Calculated properties

1. cubic Mo₇W (Im3̄m): rSCAN N(E) within ~0.4 eV of EF 0.595 states/eV per atom
2. cubic Li₂AuGa (F4̄3m), Cd on the Li site (next to 4 Ga and 4 Li), 1-in-16 replacement: r2SCAN N(E) within ~0.4 eV of EF 0.284 states/eV per atom
3. tetragonal Ca₂CuAl₇ (P4mm): PBEsol N(E) within ~0.4 eV of EF 0.273 states/eV per atom
4. tetragonal RuNiAgAl₂ (I4mm), neutral Ni antisite on the Ru site, 25-site supercell: PBE N(E) within ~0.4 eV of EF 0.441 states/eV per atom
5. monoclinic ZrTi₂N₃ (P2/m): r2SCAN N(E) within ~0.4 eV of EF 0.397 states/eV per atom
6. orthorhombic SnBi₂Se₂S (Imm2): SCAN N(E) within ~0.4 eV of EF 0.454 states/eV per atom
7. monoclinic Si₈C₇Ge (Pm): PBE N(E) within ~0.4 eV of EF 0.084 states/eV per atom
8. BaIn4 (I4/mmm), neutral In interstitial, 25-atom cell: PBE+D3 N(E) within ~0.4 eV of EF 0.358 states/eV per atom
9. monoclinic GeSb₂Te₄ (C2/m): PBE N(E) within ~0.4 eV of EF 0.418 states/eV per atom
10. orthorhombic Sr₂Ca₂InBi (Pmm2): SCAN N(E) within ~0.4 eV of EF 0.625 states/eV per atom
11. orthorhombic NbTi₃Si₄ (Pmmm): AM05 N(E) within ~0.4 eV of EF 0.624 states/eV per atom
12. trigonal HfMoSi₂C₄ (P3m1), W on the Mo site, 1-in-4 replacement: r2SCAN N(E) within ~0.4 eV of EF 0.230 states/eV per atom
13. zeta′-Au₅Sn, neutral Au antisite on the Sn site, 24-site supercell: PBE N(E) within ~0.4 eV of EF 0.352 states/eV per atom
14. cubic Pt₇Au (Fm3̄m): PBE N(E) within ~0.4 eV of EF 1.264 states/eV per atom
15. tetragonal TiTaNb₂C₄ (P4mm), vanadium on the Nb site (site 2 of 2), 1-in-8 replacement: r2SCAN N(E) within ~0.4 eV of EF 0.332 states/eV per atom
16. hexagonal KHgSb (P6̄m2), In on the Hg site, 1-in-8 replacement: PBE (remark: doubtful) N(E) within ~0.4 eV of EF 0.164 states/eV per atom